Simulation summary

| formula | symmetry | case | functional | remark | result |
|---|---|---|---|---|---|
| a-InGaZnO4 obtained at a quenching rate of 3 K ps⁻¹ | - | O atom (bonded to 2 Ga and 2 Zn at 1.87 to 2.07 Å), quenched, defect-free, sample ID 4 | r2SCAN | such values missed their lab check; a learned potential made the glass | ¹⁷O quadrupolar coupling constant C_Q 2.93 MHz; electric field gradient asymmetry parameter 0.76 |
| MoO2Br2 on Si-terminated hexagonal MoSi2(10-11) | - | - | optB88-vdW//rev-vdW-DF2 | the same calculation in rev-vdW-DF2 missed its lab check | adsorption energy E_ads (negative = bound) -3.41 eV; formation energy ΔE_f with respect to solid molybdenum and gaseous HBr, H2O and H2 -4.38 eV |
| amorphous SiO2 sandwiched between TiN(001) electrodes with 1.7 additional O atoms/nm² | - | Si atom (bonded to 4 O at 1.61 to 1.65 Å; 3.6 Å into the amorphous SiO2 from the electrode's outer plane) in a stack | PBEsol ΔSCF on r²SCAN geometries | atoms' shifts narrowly missed their lab check; one small model of the interface; the oxide's binding energies are probably too high | silicon 2p photoelectron binding energy E_b below the Fermi level, calibrated to one experimental reference line 102.94 eV |
| adsorbed SiHCl2 on the Ni/Si-terminated (111) surface of NiSi at a cyclopentadienyl precoverage of 1.9 nm⁻² | - | in-plane cell area 1.54 nm² | optB88-vdW//rev-vdW-DF2 | the same calculation in rev-vdW-DF2 missed its lab check on clean surfaces | ΔE_f (vs. HCl(g), SiH4(g), H2(g)) -2.94 eV |
| rearranged form of amorphous SiO2 with F | - | one impact of a neutral 15 eV Ar atom, incident along the normal, on a line that passes 0.56 Å from F 1.4 Å below the top and 0.92 Å from Si 2.3 Å below the top, slab at 0 K, at the moment of the greatest force on the projectile | r2SCAN | not checked against measurements; one trajectory, not a mean; a learned potential made the glass | potential energy relative to the slab at rest and the projectile at infinity 5.43 eV |
| bare Mo(110) | - | reaction MoOF4 → MoOF3* + F* at a full inhibitor layer of acetylacetone (enol) (bound by Hacac → C5H7O2* + ½ H2; 3.3 per nm²), 1.54 nm² cell, gas at 10 Pa | transition-state theory on r²SCAN+rVV10 | not checked against measurements; each molecule is taken to wait as the bound ion; from a constrained structure, not a true saddle; other bonds change too; the top may be a constrained point on the way into the layer; with estimated vibrations | log10 of the back-reaction rate constant in s⁻¹ at 400 °C 3.1 |
| AsH2(tBu) adsorbed on bare Cu(111) | - | molecularly adsorbed at 1.14 per nm² | r²SCAN+rVV10 | - | E_def(surface) 0.03 eV; E_def(adsorbate) 0.06 eV; interaction term of the adsorption energy, with adsorbate and surface in their deformed geometries -1.33 eV; non-local van der Waals contribution to the adsorption energy -0.47 eV |
| substrate-free HfO2 film 5 cation layers thick, cut parallel to the (111) plane of the non-polar Pbcn crystal | - | ε_∥ = -1.5% (biaxial), both faces clean, (hkl) in the 4.9 × 5.7 × 5.2 Å setting | LDA on r²SCAN+rVV10 geometries | not checked against measurements | energy of the equally strained parent crystal relative to the unstrained bulk monoclinic (P21/c) phase 184.8 meV per cation |
| the gas-phase addition MoO2Br2 + SiH4 → Mo(SiH3O)(OH)Br2 | - | - | transition-state theory with Eckart tunneling on PW6B95-D3(BJ)//ωB97X-D3(BJ) | not checked against measurements; needs a change of spin, so may be far slower; may be far slower at low pressure; a path in another spin may be far faster | decadic logarithm of the infinite-pressure rate coefficient in cm³ s⁻¹ molecule⁻¹ for the singlet route at 100 °C -35.9; decadic logarithm of the infinite-pressure rate coefficient in cm³ s⁻¹ molecule⁻¹ for the singlet route at 200 °C -31.3; decadic logarithm of the infinite-pressure rate coefficient in cm³ s⁻¹ molecule⁻¹ for the singlet route at 300 °C -28.3; decadic logarithm of the infinite-pressure rate coefficient in cm³ s⁻¹ molecule⁻¹ for the singlet route at 400 °C -26.0 |
| 4H-silicon carbide | P6_3mc | F replacing C, ground-state configuration in each charge state | HSE06 | not checked against measurements | charge-state +3 relaxation volume, Fermi level pinned to the valence band edge 4.8 Å^3; Ω_rel for q = +3 with E_F at the conduction-band minimum 5.8 Å^3; biaxial strain coefficient of the formation energy ((001) plane, tensile strain positive) in charge state +3, Fermi energy at the valence-band maximum -228 meV/%; strain derivative of the defect formation energy for uniaxial stress along [100] (tensile strain positive), charge state +3, E_F at the VBM, minimum over defect orientations -103 meV/%; maximum strain derivative of the defect formation energy over orientations, uniaxial tension along [100], charge state +3, Fermi level at the VBM -84 meV/% |
| Si(100)-(2×1), with one Cl on each dimer atom | - | etch step (*Ge)2(*SiCl)SiCl + HCl(g) → (*Ge)(*SiCl)SiCl2 + *GeH (HCl breaking the Si-Ge back bond; Ge in place of two of the site's Si neighbours), 1.18 nm² cell | r²SCAN+rVV10 | this method missed its lab check on barriers | ΔE‡ relative to the adsorbed reactants 1.69 eV; barrier height relative to the separated reactants 1.52 eV; backward activation energy E_a,b 1.28 eV; overall activation barrier ΔE‡ (largest uphill difference between any state and a subsequent one) 1.69 eV |
| polar orthorhombic (Pca21) HfO2 with Al on 6.25% of the cation sites, Ce on 3.12% of the cation sites and compensating vacancies on 1.56% of the O sites | - | stress-free, one quasi-random Hf29Al2CeO63 cell, uniform polarization reversal with the polar and spacer layers swapping roles | r2SCAN | the same calculation in r2SCAN+rVV10 missed its lab check; another path to the same state is lower; real films switch at far lower fields | intrinsic coercive field from the maximum slope of the switching path, forward 12.3 MV/cm; E_c,int from the path's maximum slope, backward direction 8.2 MV/cm |
| pair of neutral N and Ne atoms in vacuum | - | lowest electronic state found, head-on collision, vs. center-of-mass energy | scalar-relativistic MP2 | not checked against measurements | classical turning point at 1000 eV 0.2641 Å; classical turning point at 3000 eV 0.1447 Å |
| 2×1 reconstruction of the clean Si(001) surface | - | reaction SiHCl3(g) → SiCl3* + H* (dissociative adsorption; SiCl3 goes to the Ge atom and H to the Si atom) at the two atoms of one dimer (bare Si and bare Ge), A = 2.36 nm² per surface cell | transition-state theory on r²SCAN+rVV10 | this method missed its lab check on barriers | log10 of the rate coefficient in s⁻¹ for crossing the barrier out of the adsorbed state at 800 °C 10.1; log10 of the rate coefficient in s⁻¹ for crossing the barrier out of the adsorbed state at 1000 °C 10.3 |
| IrIn2 | Fddd | relaxed using the r2SCAN functional, a the shortest axis and c the longest | HSE06 + Boltzmann transport with a constant mean free path | the same calculation in r2SCAN missed its lab check | ordinary low-field Hall coefficient R_H for B ∥ a at 295 K (negative for electrons) -1.49 ×10⁻¹⁰ m³/C; ordinary Hall effect (OHE) coefficient in a weak b-axis magnetic field at 295 K (negative for electrons) 4.22 ×10⁻¹⁰ m³/C; initial slope dρ_H/dB of the ordinary Hall resistivity at 295 K for B ∥ c (negative if electron-like) 0.530 ×10⁻¹⁰ m³/C; ordinary Hall effect (OHE) coefficient averaged over orientations at 295 K (weak field, negative for electrons) 1.09 ×10⁻¹⁰ m³/C |
| ligand redistribution CuI(g) + Al(CH3)3(g) → Cu(CH3)(g) + Al(CH3)2I(g) | - | - | CCSD(T)//ωB97X-D3(BJ) | not checked against measurements | enthalpy of reaction at 298 K 19.6 kJ/mol |